Calculated properties

Formula; Symmetry; System; Functional; Remark; Result
Zr6GaBi2; P-62m; neutral Bi-site vacancy, 27-atom cell; LDA; -; density of states within about 0.4 eV of the Fermi energy 0.750 states/eV per atom
TiV3O6; R3m; -; r²SCAN+D3(BJ); -; density of states within about 0.4 eV of the Fermi energy 0.385 states/eV per atom
Ti2Sn; P63/mmc; Pd substituting for Sn, 8.33% Pd; PBEsol; -; density of states within about 0.4 eV of the Fermi energy 1.018 states/eV per atom
La2Zn5Sn; P2_1/m; neutral Zn-on-Sn antisite defect, 32-atom cell; vdW-DF2; -; density of states within about 0.4 eV of the Fermi energy 0.571 states/eV per atom
SrIr2Si2; I4/mmm; neutral Si vacancy, 45-atom cell; r²SCAN+SOC; -; density of states within about 0.4 eV of the Fermi energy 0.316 states/eV per atom
Cu2TiTe3; P2_1/m; -; rVV10; -; "density of states within about 0.4 eV of the Fermi energy 0.370 states/eV per atom; Voigt–Reuss–Hill shear modulus 14.74 GPa; Hill-averaged Young's modulus 37.90 GPa; VRH Poisson's ratio 0.286"
Y2Pd2Ga3; C2/m; neutral Ga-site vacancy (6-fold site), 28-atom cell; MS-B86bl; -; density of states within about 0.4 eV of the Fermi energy 0.591 states/eV per atom
Ca2MgCo2; C2/m; -; HISS; -; "density of states within about 0.4 eV of the Fermi energy 0.453 states/eV per atom; spin polarization near the Fermi level -9.87 %; largest local magnetic moment (spin contribution) 1.993 Bohr magnetons"
Co2AgAl2; R3m; -; WC; -; "density of states within about 0.4 eV of the Fermi energy 0.892 states/eV per atom; spin polarization near the Fermi level -43.00 %; largest local magnetic moment (spin contribution) 1.229 Bohr magnetons"
Ta3TiV2C6; P3m1; -; MS1; -; density of states within about 0.4 eV of the Fermi energy 0.390 states/eV per atom
hexagonal Ti3Sn; -; Ta atom occupying a Sn lattice site, 1 in 6; rMS-RPBEl; -; density of states within about 0.4 eV of the Fermi energy 1.142 states/eV per atom
Sr2Ir3Rh; R-3m; -; HSE06; -; density of states within about 0.4 eV of the Fermi energy 0.592 states/eV per atom
Cu2Al3; P-3m1; Ni atom occupying a Cu lattice site, 1 in 12; PBEsol; -; density of states within about 0.4 eV of the Fermi energy 0.262 states/eV per atom
Ca3Pd2In3Ge; P31m; neutral Ca interstitial, 27-atom cell; HSE06; -; density of states within about 0.4 eV of the Fermi energy 0.343 states/eV per atom
SrCa5Ag6; P2/m; neutral Ca-site vacancy (site 2 of 3), 24-atom cell; PBEsol; -; density of states within about 0.4 eV of the Fermi energy 0.605 states/eV per atom
Hf2TaSe4Te2; P3m1; P atom occupying a Te lattice site (next to 3 Hf), 1 in 8; HSE06+D3(BJ); -; density of states within about 0.4 eV of the Fermi energy 0.251 states/eV per atom
La2TiIr3Si4; P-4m2; -; r²SCAN; -; density of states within about 0.4 eV of the Fermi energy 0.611 states/eV per atom
hexagonal close-packed titanium; -; substitutional Sr, 5.56% Sr; WC; -; density of states within about 0.4 eV of the Fermi energy 1.372 states/eV per atom
Pt5Sn; Cmmm; neutral Pt vacancy (site 2 of 3), 36-atom cell; WC; -; density of states within about 0.4 eV of the Fermi energy 0.787 states/eV per atom
CaLa2CoO6; R-3; neutral F interstitial, 30-atom cell; r²SCAN+rVV10; -; "density of states within about 0.4 eV of the Fermi energy 0.152 states/eV per atom; spin polarization near the Fermi level -34.11 %; net spin magnetization integrated over the cell 5.494 Bohr magnetons; largest local magnetic moment (spin contribution) 2.828 Bohr magnetons"
Nb2VW; P4/mmm; -; r²SCAN; "not the ground state; doubtful"; density of states within about 0.4 eV of the Fermi energy 1.211 states/eV per atom
W3MoMn8; P3m1; neutral W-on-Mn antisite defect (site 1 of 4), 36-atom cell; HSE12; -; density of states within about 0.4 eV of the Fermi energy 0.675 states/eV per atom
Ba2NbMoO6; Fm-3m; Ga atom occupying a Mo lattice site, 1 in 4; r²SCAN; -; "density of states within about 0.4 eV of the Fermi energy 0.092 states/eV per atom; spin polarization near the Fermi level 35.02 %; net spin magnetization integrated over the cell 8.779 Bohr magnetons; largest local magnetic moment (spin contribution) 1.683 Bohr magnetons"
Y5Ru2Ga; Fmmm; -; GAM; -; density of states within about 0.4 eV of the Fermi energy 0.847 states/eV per atom